First-principles data

formula  symmetry  case  theory  remark  result
low quartz (SiO2)  -  fluorine-tin pair (F_O–Sn_Si), global-minimum configuration found for each charge state  DD-r²SCAN  the supercell may bias an open shell's anisotropy; not checked against measurements  P_min (q = 0), lowest principal value of the elastic dipole tensor P_ij (P > 0 for expansion) 3.2 eV; intermediate eigenvalue of the elastic dipole tensor in charge state 0 (positive for lattice expansion) 8.2 eV; maximum eigenvalue of the elastic dipole tensor P_ij for q = 0 (positive = expansive) 10.2 eV
Si  -  gallium-sulfur pair (Ga_Si–S_Si), global-minimum configuration found for each charge state  DD-r²SCAN  -  algebraically smallest eigenvalue of P_ij, the elastic dipole tensor, in the +1 charge state with E_F at the valence-band edge (positive if the crystal expands) 1.4 eV; middle of the three eigenvalues of the elastic dipole P, charge state q = +1, Fermi level pinned at the VBM, P > 0 for expansion 1.4 eV; most positive principal value of the elastic dipole tensor for charge state +1, Fermi level pinned at the VBM (positive for an expansive defect) 2.0 eV
Hf1 O4 Zr1  Pc, monoclinic  gallium-yttrium pair (Ga_Hf–Y_Zr), ordered alloy, lowest-energy configuration for each charge state  HSE06  the pair may not be bound; not checked against measurements  algebraically smallest eigenvalue of P_ij, the elastic dipole tensor, in the -2 charge state with E_F at the valence-band edge (positive if the crystal expands) 4.6 eV; middle of the three eigenvalues of the elastic dipole P, charge state q = -2, Fermi level pinned at the VBM, P > 0 for expansion 7.4 eV; most positive principal value of the elastic dipole tensor for charge state -2, Fermi level pinned at the VBM (positive for an expansive defect) 16.1 eV
HfO2  Pca21  Sc on Hf's site next to a vacancy of O, in its lowest form at each charge  HSE06  the supercell may bias an open shell's anisotropy; not checked against measurements  P_min (q = 0), lowest principal value of the elastic dipole tensor P_ij (P > 0 for expansion) -3.8 eV; intermediate eigenvalue of the elastic dipole tensor in charge state 0 (positive for lattice expansion) -0.7 eV; maximum eigenvalue of the elastic dipole tensor P_ij for q = 0 (positive = expansive) 1.5 eV
wurtzite AlN  P63mc  Be on Al's site next to Y on Al's site, in its lowest form at each charge  r2SCAN  not checked against measurements  P_min (q = 0), lowest principal value of the elastic dipole tensor P_ij (P > 0 for expansion) 6.3 eV; intermediate eigenvalue of the elastic dipole tensor in charge state 0 (positive for lattice expansion) 8.6 eV; maximum eigenvalue of the elastic dipole tensor P_ij for q = 0 (positive = expansive) 13.2 eV
rutile GeO2  P42/mnm  Al on Ge's site next to a vacancy of O, in its lowest form at each charge  HSE06  not checked against measurements  algebraically smallest eigenvalue of P_ij, the elastic dipole tensor, in the -1 charge state with E_F at the valence-band edge (positive if the crystal expands) -6.8 eV; middle of the three eigenvalues of the elastic dipole P, charge state q = -1, Fermi level pinned at the VBM, P > 0 for expansion 0.8 eV; most positive principal value of the elastic dipole tensor for charge state -1, Fermi level pinned at the VBM (positive for an expansive defect) 8.2 eV
O1 Zn1  -  lithium-tin pair (Li_Zn–Sn_Zn), global-minimum configuration found for each charge state  r2SCAN  not checked against measurements  algebraically smallest eigenvalue of P_ij, the elastic dipole tensor, in the +1 charge state with E_F at the valence-band edge (positive if the crystal expands) 2.5 eV; middle of the three eigenvalues of the elastic dipole P, charge state q = +1, Fermi level pinned at the VBM, P > 0 for expansion 9.3 eV; most positive principal value of the elastic dipole tensor for charge state +1, Fermi level pinned at the VBM (positive for an expansive defect) 9.6 eV
MgO  Fm-3m  Li on Mg's site next to Na on Mg's site, in its lowest form at each charge  HSEsol  the supercell may bias an open shell's anisotropy; not checked against measurements  algebraically smallest eigenvalue of P_ij, the elastic dipole tensor, in the -1 charge state with E_F at the valence-band edge (positive if the crystal expands) 3.5 eV; middle of the three eigenvalues of the elastic dipole P, charge state q = -1, Fermi level pinned at the VBM, P > 0 for expansion 6.3 eV; most positive principal value of the elastic dipole tensor for charge state -1, Fermi level pinned at the VBM (positive for an expansive defect) 8.7 eV
4H-SiC  -  fluorine-titanium pair (F_C–Ti_Si), global-minimum configuration found for each charge state  HSE06  not checked against measurements  algebraically smallest eigenvalue of P_ij, the elastic dipole tensor, in the +1 charge state with E_F at the valence-band edge (positive if the crystal expands) 1.7 eV; middle of the three eigenvalues of the elastic dipole P, charge state q = +1, Fermi level pinned at the VBM, P > 0 for expansion 8.6 eV; most positive principal value of the elastic dipole tensor for charge state +1, Fermi level pinned at the VBM (positive for an expansive defect) 21.1 eV
N1 Ti1  -  complex of vanadium incorporated on the titanium sublattice and a vacant titanium site, at the lowest point of the migration energy curve  PBEsol  a rival form or path lies close; not checked against measurements  minimum principal component of the elastic dipole tensor (positive = expansive) -9.0 eV; intermediate eigenvalue of the elastic dipole tensor (positive for lattice expansion) -8.9 eV; highest principal component of the elastic dipole tensor, P_max (positive for expansion of the host) -8.9 eV
N2 O1 Si2  Cmc21, orthorhombic  aluminum-oxygen pair (Al_Si–O_N), global-minimum configuration found for each charge state  HSE06  the supercell may bias an open shell's anisotropy; not checked against measurements  algebraically smallest eigenvalue of P_ij, the elastic dipole tensor, in the +1 charge state with E_F at the valence-band edge (positive if the crystal expands) -0.8 eV; middle of the three eigenvalues of the elastic dipole P, charge state q = +1, Fermi level pinned at the VBM, P > 0 for expansion 1.4 eV; most positive principal value of the elastic dipole tensor for charge state +1, Fermi level pinned at the VBM (positive for an expansive defect) 4.3 eV
Ga1 P1  -  silicon-zinc pair (Si_Ga–Zn_Ga), global-minimum configuration found for each charge state  r2SCAN  not checked against measurements  P_min (q = 0), lowest principal value of the elastic dipole tensor P_ij (P > 0 for expansion) -2.8 eV; intermediate eigenvalue of the elastic dipole tensor in charge state 0 (positive for lattice expansion) -2.5 eV; maximum eigenvalue of the elastic dipole tensor P_ij for q = 0 (positive = expansive) -2.5 eV
wurtzite GaN  P63mc  Sn on Ga's site next to a vacancy of Ga, in its lowest form at each charge  HSE06  not checked against measurements  P_min (q = 0), lowest principal value of the elastic dipole tensor P_ij (P > 0 for expansion) 8.3 eV; intermediate eigenvalue of the elastic dipole tensor in charge state 0 (positive for lattice expansion) 10.9 eV; maximum eigenvalue of the elastic dipole tensor P_ij for q = 0 (positive = expansive) 12.6 eV
CuAu-I ordered InGaAs2  P-4m2  S on As's site next to a vacancy of Ga, an ordered alloy, in its lowest form at each charge  HSEsol  not checked against measurements  P_min (q = 0), lowest principal value of the elastic dipole tensor P_ij (P > 0 for expansion) -11.8 eV; intermediate eigenvalue of the elastic dipole tensor in charge state 0 (positive for lattice expansion) -8.9 eV; maximum eigenvalue of the elastic dipole tensor P_ij for q = 0 (positive = expansive) -0.3 eV
BN  F-43m  interstitial S, in the lowest form on its migration path  PBEsol  a rival form or path lies close; not checked against measurements  algebraically smallest eigenvalue of P_ij, the elastic dipole tensor, in the +2 charge state with E_F at the valence-band edge (positive if the crystal expands) 38.0 eV; middle of the three eigenvalues of the elastic dipole P, charge state q = +2, Fermi level pinned at the VBM, P > 0 for expansion 41.5 eV; most positive principal value of the elastic dipole tensor for charge state +2, Fermi level pinned at the VBM (positive for an expansive defect) 63.4 eV
cubic BAs  F-43m  interstitial Ar, in the lowest form on its migration path  PBEsol  not checked against measurements  P_min (q = 0), lowest principal value of the elastic dipole tensor P_ij (P > 0 for expansion) 9.5 eV; intermediate eigenvalue of the elastic dipole tensor in charge state 0 (positive for lattice expansion) 10.8 eV; maximum eigenvalue of the elastic dipole tensor P_ij for q = 0 (positive = expansive) 45.5 eV
zinc-blende ZnS  F-43m, cubic  lithium-vacancy pair (Li_Zn–Va_Zn), at the lowest point of the migration energy curve  PBEsol  the pair may not be bound; not checked against measurements  algebraically smallest eigenvalue of P_ij, the elastic dipole tensor, in the -3 charge state with E_F at the valence-band edge (positive if the crystal expands) -5.0 eV; middle of the three eigenvalues of the elastic dipole P, charge state q = -3, Fermi level pinned at the VBM, P > 0 for expansion -4.6 eV; most positive principal value of the elastic dipole tensor for charge state -3, Fermi level pinned at the VBM (positive for an expansive defect) -4.5 eV
rhombohedral perovskite LaAlO3  -  fluorine-magnesium pair (F_O–Mg_Al), global-minimum configuration found for each charge state  HSEsol  rough, as the host's stress is far from linear; the supercell may bias an open shell's anisotropy; not checked against measurements  algebraically smallest eigenvalue of P_ij, the elastic dipole tensor, in the +2 charge state with E_F at the valence-band edge (positive if the crystal expands) 4.9 eV; middle of the three eigenvalues of the elastic dipole P, charge state q = +2, Fermi level pinned at the VBM, P > 0 for expansion 10.8 eV; most positive principal value of the elastic dipole tensor for charge state +2, Fermi level pinned at the VBM (positive for an expansive defect) 17.8 eV
cubic Y2O3  -  hafnium-oxygen pair (Hf_Y–O_i), global-minimum configuration found for each charge state  DD-r²SCAN  not checked against measurements  algebraically smallest eigenvalue of P_ij, the elastic dipole tensor, in the +1 charge state with E_F at the valence-band edge (positive if the crystal expands) -6.9 eV; middle of the three eigenvalues of the elastic dipole P, charge state q = +1, Fermi level pinned at the VBM, P > 0 for expansion 0.7 eV; most positive principal value of the elastic dipole tensor for charge state +1, Fermi level pinned at the VBM (positive for an expansive defect) 5.1 eV
m-ZrO2  -  gallium-niobium pair (Ga_Zr–Nb_Zr), global-minimum configuration found for each charge state  r2SCAN  not checked against measurements  P_min (q = 0), lowest principal value of the elastic dipole tensor P_ij (P > 0 for expansion) -15.3 eV; intermediate eigenvalue of the elastic dipole tensor in charge state 0 (positive for lattice expansion) -8.7 eV; maximum eigenvalue of the elastic dipole tensor P_ij for q = 0 (positive = expansive) -2.7 eV
C  Fd-3m  Be on C's site next to O on C's site, in its lowest form at each charge  r2SCAN  -  algebraically smallest eigenvalue of P_ij, the elastic dipole tensor, in the -1 charge state with E_F at the valence-band edge (positive if the crystal expands) 6.0 eV; middle of the three eigenvalues of the elastic dipole P, charge state q = -1, Fermi level pinned at the VBM, P > 0 for expansion 9.4 eV; most positive principal value of the elastic dipole tensor for charge state -1, Fermi level pinned at the VBM (positive for an expansive defect) 32.4 eV
HfSiO4  I41/amd  La on Hf's site next to P on Si's site, in its lowest form at each charge  r2SCAN  the supercell may bias an open shell's anisotropy; not checked against measurements  algebraically smallest eigenvalue of P_ij, the elastic dipole tensor, in the +1 charge state with E_F at the valence-band edge (positive if the crystal expands) 20.6 eV; middle of the three eigenvalues of the elastic dipole P, charge state q = +1, Fermi level pinned at the VBM, P > 0 for expansion 21.5 eV; most positive principal value of the elastic dipole tensor for charge state +1, Fermi level pinned at the VBM (positive for an expansive defect) 24.2 eV
theta-Al2O3  -  interstitial ruthenium atom, at the lowest point of the migration energy curve  r2SCAN  the supercell may bias an open shell's anisotropy; not checked against measurements  algebraically smallest eigenvalue of P_ij, the elastic dipole tensor, in the +1 charge state with E_F at the valence-band edge (positive if the crystal expands) 5.9 eV; middle of the three eigenvalues of the elastic dipole P, charge state q = +1, Fermi level pinned at the VBM, P > 0 for expansion 18.4 eV; most positive principal value of the elastic dipole tensor for charge state +1, Fermi level pinned at the VBM (positive for an expansive defect) 30.5 eV
ZrSiO4  I41/amd  Al on Si's site next to interstitial H, in its lowest form at each charge  HSEsol  the supercell may bias an open shell's anisotropy; not checked against measurements  algebraically smallest eigenvalue of P_ij, the elastic dipole tensor, in the +1 charge state with E_F at the valence-band edge (positive if the crystal expands) 5.9 eV; middle of the three eigenvalues of the elastic dipole P, charge state q = +1, Fermi level pinned at the VBM, P > 0 for expansion 7.3 eV; most positive principal value of the elastic dipole tensor for charge state +1, Fermi level pinned at the VBM (positive for an expansive defect) 13.9 eV
As1 Ga1  -  gallium-sulfur pair (Ga_As–S_As), global-minimum configuration found for each charge state  HSE06  the spin is unsure  algebraically smallest eigenvalue of P_ij, the elastic dipole tensor, in the +1 charge state with E_F at the valence-band edge (positive if the crystal expands) -0.6 eV; middle of the three eigenvalues of the elastic dipole P, charge state q = +1, Fermi level pinned at the VBM, P > 0 for expansion -0.2 eV; most positive principal value of the elastic dipole tensor for charge state +1, Fermi level pinned at the VBM (positive for an expansive defect) 5.2 eV
β-Ga2O3  C2/m  Ca on Ga's site next to Sn on Ga's site, in its lowest form at each charge  r2SCAN  not checked against measurements  P_min (q = 0), lowest principal value of the elastic dipole tensor P_ij (P > 0 for expansion) 18.6 eV; intermediate eigenvalue of the elastic dipole tensor in charge state 0 (positive for lattice expansion) 19.4 eV; maximum eigenvalue of the elastic dipole tensor P_ij for q = 0 (positive = expansive) 24.1 eV
rutile SnO2  P42/mnm, tetragonal  scandium incorporated on the tin sublattice, global-minimum configuration found for each charge state  HSEsol  not checked against measurements  algebraically smallest eigenvalue of P_ij, the elastic dipole tensor, in the -1 charge state with E_F at the valence-band edge (positive if the crystal expands) 1.2 eV; middle of the three eigenvalues of the elastic dipole P, charge state q = -1, Fermi level pinned at the VBM, P > 0 for expansion 2.7 eV; most positive principal value of the elastic dipole tensor for charge state -1, Fermi level pinned at the VBM (positive for an expansive defect) 5.2 eV
Cd1 Te1  -  arsenic-vacancy pair (As_Te–Va_Te), global-minimum configuration found for each charge state  DD-r²SCAN  not checked against measurements  algebraically smallest eigenvalue of P_ij, the elastic dipole tensor, in the +1 charge state with E_F at the valence-band edge (positive if the crystal expands) 4.1 eV; middle of the three eigenvalues of the elastic dipole P, charge state q = +1, Fermi level pinned at the VBM, P > 0 for expansion 4.2 eV; most positive principal value of the elastic dipole tensor for charge state +1, Fermi level pinned at the VBM (positive for an expansive defect) 4.5 eV